## Co substituting for Si at the coincidence interface of B20 CoSi(001) with bcc Ta(110), most stable site, one antisite atom per 1.15 nm², matched at 6:15 surface cells, rotated by 1°, Ta strained by 2.7% and -3.2%
r2SCAN meta-GGA results
remark: an idealized interface, with no sites tried inside the Ta; a lower structure may exist; the host has moments that may be an artifact; the interface was relaxed in a higher electronic state
nearest-neighbor Co-Ta distance from the antisite atom: 2.38 angstrom
shortest Co-Co bond length at the antisite atom: 2.38 angstrom
nearest-neighbor Co-Si distance from the antisite atom: 2.42 angstrom
Co antisite Bader charge: -0.32 e
Hirshfeld spin moment of the Co antisite atom: 1.37 μB
volume of the Voronoi polyhedron around the Co antisite atom: 12.1 Å³